r2SCAN ΔSCF run on amorphous InGaZnO4 (a-InGaZnO4), O atom (neighbours Zn at 1.94 Å (which has 5 O), Zn at 2.06 Å (4 O), In at 2.08 Å (5 O), In at 2.17 Å (5 O)), defect-free, quenched sample 1 (remark: not checked against measurements; a learned potential made the glass) finished: O 1s core-level binding energy shift relative to the O average in the defect-free film = -0.02 eV
harmonic transition-state theory on rev-vdW-DF2 run on reaction CH* → C* + H* on Ni/Si-terminated NiSi(010) (axes b < a < c) (remark: this method missed its lab check on barriers) finished: log10(kf/s⁻¹) at 200 °C = 3.9, log10(kf/s⁻¹) at 300 °C = 5.5, log10(kf/s⁻¹) at 400 °C = 6.7, log10 of the site-normalized backward rate constant in s⁻¹ at unit coverages, 300 °C = 9.0
PBE0-D3(BJ)//ωB97X-D3(BJ) run on gas-phase DEA reaction SeBr4 + e⁻ → SeBr3⁻ + Br (remark: not checked against measurements) finished: 0 K thermochemical limit for the reaction = -2.51 eV
HSE run on polar orthorhombic hafnia (space group Pca21), point defect La(Hf) finished: dNN(La–O) at q = +1 = 2.21 Å, La off-site displacement, q = +1 = 0.25 Å, dNN(La–O) at q = 0 = 2.29 Å, La off-site displacement, q = 0 = 0.16 Å, dNN(La–O) at q = -1 = 2.21 Å, La off-site displacement, q = -1 = 0.13 Å
transition-state theory on optB88-vdW//r2SCAN+rVV10 run on methylated amorphous SiO2 with 2.8 Si-CH3/nm² and 1.4 OH/nm² (model of SiOCH), reaction O-H* + WF6 → O-WF5* + HF, 1.45 nm² cell, gas at 10 Pa (remark: r2SCAN+rVV10 missed its lab check on sticking probabilities; one patch of a glass that a learned potential made; the slab may have a lower form) finished: kB T² d ln k/dT for the reaction from the adsorbed state at 250 °C = 0.91 eV, log10 of the forward rate constant from the adsorbed state (s⁻¹) at 250 °C = 2.4, log10(k_−1/s⁻¹) for the reverse step at 250 °C = 3.7, log10 of the reaction probability at 250 °C = -8.3
r²SCAN run on TiC (titanium carbide) (space group Fm-3m), Mn impurity, rich limits set by the pure elements or spontaneous vacancies, ignoring other compounds (remark: this method missed its lab check; this route is in doubt) finished: equilibrium activation energy Q for diffusion via C vacancies in the Ti-rich limit, measured from its lowest-energy site = 5.18 eV, Q (V_C mechanism, equilibrium, C-rich, from the most stable site) = 7.57 eV
PBEsol + dilute-defect thermodynamics run on MoSi2 (molybdenum disilicide) (space group I4/mmm), point defect V(Si) (remark: not checked against measurements; may not be converged with the cell's size) finished: effective energy of formation of the defect at low temperature, stoichiometric crystal = 2.43 eV
r2SCAN+rVV10 with HSE06 band edges run on As2Se3 (space group C2/m), Zn on As's site, on the 4i site with 6 Se neighbours at a mean 2.68 Å (remark: this method missed its lab check) finished: highest stable charge q = 0.00 e, lowest stable charge state q = -1 e
HSE run on ZrAs (zirconium monoarsenide) (space group Fm-3m), r2SCAN structure (remark: the lattice has imaginary phonons at 295 K in one or more functionals) finished: ρ₀λ figure of merit in the constant-mean-free-path approximation = 10.3 ×10⁻¹⁶ Ω m²
rev-vdW-DF2 run on gamma-molybdenum monocarbide finished: nearest-neighbor C-C distance = 2.822 Å, shortest carbon-molybdenum distance = 2.193 Å, nearest-neighbor Mo-Mo distance = 2.822 Å
ωB97M(2) with measured sublimation enthalpies and rev-vdW-DF2's formation energy of the solid run on the reaction Ti(C6H6)2(g) + 3 AlH3(N(CH3)3)(g) → Al3Ti(s) + C6H6(g) + 3 N(CH3)3(g) + 9/4 C2H4(g) + 3/2 CH4(g) (remark: the same calculation in ωB97M-V missed its lab check) finished: ΔH(298 K) of reaction = -1.96 eV
r²SCAN run on Σ13 (431)[-111] symmetric tilt grain boundary in rock-salt TiN finished: nearest-neighbor N-N distance (shortest) = 2.56 Å, minimum N-Ti internuclear distance = 1.92 Å, nearest-neighbor Ti-Ti distance (shortest) = 2.61 Å
PBEsol on HSE06 geometries run on fully strained In0.5Ga0.5P on (001) GaAs, model's 20 In atoms bonded to four P in the In0.5Ga0.5P in a stack (remark: atoms' shifts narrowly missed their lab check; one small model of the interface; the alloy is an ordered stand-in) finished: average initial-state In 3d core-level shift relative to the mean binding energy inside the In0.5Ga0.5P = 0.00 eV, minimum In 3d binding-energy shift in the initial-state approximation, referenced to the mean line inside the In0.5Ga0.5P = -0.01 eV, maximum initial-state In 3d binding energy shift relative to the average line inside the In0.5Ga0.5P = 0.01 eV
r2SCAN+rVV10 run on α-GeTe (space group R3m), interstitial Cu finished: dNN(Cu–Ge) at q = +1 = 2.39 Å
r2SCAN + one-dimensional multiphonon theory with HSE06 coupling run on ordered Hf0.5Zr0.5O2 (space group Pc), point defect Ga(Hf), net spin 2 μB at charge +1 and 1 μB at charge 0, in a metastable form at charge +1 (remark: the same atoms are lower as another defect; one charge would lose its carrier to a band; the host also self-traps holes; from an extrapolated curve; near or past the s-wave limit, so it only shows fast capture; such values missed their lab check badly, and real capture can be far faster) finished: hole trapping cross-section at room temperature, direct multiphonon mechanism, trap charge 0 before capture = 4.8e-18 cm²
HSE run on α-aluminum oxide, Mg(Al)-V(O) associate, charge 0, spin 1/2, about C1 symmetry, nucleus: Mg with 5 O at 1.94 to 2.08 Å, part of the defect, 3.28 Å from the atom with the most spin (remark: the isotropic part lacks core polarization) finished: isotropic HFCC of magnesium-25 = -21.4 MHz, anisotropic ²⁵Mg hyperfine coupling constant b (A∥ = a + 2b) = -2.16 MHz
harmonic transition-state theory on RPBE//rev-vdW-DF2 run on reaction HCl* → Cl* + H* on Si-terminated C54-TiSi2(111) precovered with 10.3 Cl per nm², 1.36 nm² cell (remark: the surface itself rearranges; the layer rearranges into a lower form than its reference; an adsorbed state may be short-lived; the layer has a lower arrangement that the search missed; counts from the reactant's rearranged layer; may include a further rebuilding of the surface; the saddle is mainly another motion than the bond's breaking) finished: log10(kf/s⁻¹) at 200 °C = -0.3, log10(kf/s⁻¹) at 300 °C = 1.8, log10(kf/s⁻¹) at 400 °C = 3.2, log10 of the site-normalized backward rate constant in s⁻¹ at unit coverages, 300 °C = 2.8
ωB97M-V/C-PCM//B3LYP-D4 run on rupture of the Si–N linkage of Si(NHSiH3)(OH)2–NHSiH3 (a molecular model of silicon nitride) on reaction with the F⁻ ion in water, 3 further explicit waters, etchant at 1 mol/L, associative path (remark: this method missed its lab check; ωB97M-V's Si-N barriers are far below those from measured etch rates) finished: overall free-energy barrier ΔG‡ (25 °C, largest climb from the reactants or any earlier minimum) = 67.5 kJ/mol, decadic logarithm of the Eyring–Polanyi rate per bond in s⁻¹ at 25 °C with etchant at 1 mol dm⁻³ = 1.0
r2SCAN-D4//ωB97X-D3(BJ) run on gaseous HfCl3(OSiMe3), name: trichloro(trimethylsiloxo)hafnium (remark: not checked against measurements) finished: vertical ionization potential = 9.87 eV, adiabatic ionization energy (AIE) = 9.32 eV, adiabatic electron affinity EA_ad = 0.69 eV, VDE (anion) = 2.20 eV
ωB97M-V//ωB97X-D3(BJ) run on gaseous TiCp(NH2)2, name: diamido(cyclopentadienyl)titanium finished: proportion of Ti 3d character in the extra electron's orbital in the optimised anion structure = 83 %, proportion of C 2p character in the extra electron's orbital in the optimised anion structure = 7 %, r_rms (added-electron orbital, anion at its optimized geometry) = 1.4 Å
harmonic transition-state theory on r2SCAN+rVV10//rev-vdW-DF2 run on the reaction HCN* → CN* + H* on Ir(211) (remark: the same calculation in rev-vdW-DF2 missed its lab check on barriers) finished: log10(kf/s⁻¹) at 200 °C = 8.9, log10(kf/s⁻¹) at 300 °C = 9.5, log10(kf/s⁻¹) at 400 °C = 9.9, log10 of the site-normalized backward rate constant in s⁻¹ at unit coverages, 300 °C = 4.5, log10 of the reactive sticking coefficient at 300 °C = 0.0
harmonic transition-state theory on rev-vdW-DF2 run on reaction Mo(N(CH3)2)(NH3)* → Mo(HN(CH3)2)(NH2)* on Mo/N-terminated β-Mo2N(001) (remark: this method missed its lab check on barriers) finished: log10(kf/s⁻¹) at 200 °C = -0.2, log10(kf/s⁻¹) at 300 °C = 2.3, log10(kf/s⁻¹) at 400 °C = 4.1, log10(k_−1/s⁻¹), reverse step, T = 300 °C = 1.5
ωB97M-V//ωB97X-D3(BJ) run on gaseous FeCpH(CO)2⁻, doublet, anion of: dicarbonyl(cyclopentadienyl)hydridoiron finished: electronic energy of the S = 3/2 state relative to the S = 1/2 state = 0.56 eV
r2SCAN-D4//PBE0-D3(BJ) run on gas-phase reaction Sb(NCO)3 → Sb(NCO)2 + NCO (remark: not checked against measurements) finished: bond dissociation enthalpy (BDE) at 298 K = 319.9 kJ/mol